Fe2VCSn (P4/mmm) | WC (remark: not the ground state) | density of states N(E) averaged over approximately E_F ± 0.2 eV: 0.932 states/eV per atom | spin polarisation near the Fermi level: -28.79 % | highest spin moment of any atom: 1.770 μ_B
CdB2Te4 (I422) | PBEsol | density of states N(E) averaged over approximately E_F ± 0.2 eV: 0.155 states/eV per atom
CoNiP (P4/nmm), -3% biaxial strain parallel to (100) | OFR2 (remark: doubtful: the average over energy may be far from the value at the Fermi level itself, and can even change the other way) | density of states N(E) averaged over approximately E_F ± 0.2 eV: 0.185 states/eV per atom
Hf2Ti2C3 (C2/m) | WC | density of states N(E) averaged over approximately E_F ± 0.2 eV: 0.384 states/eV per atom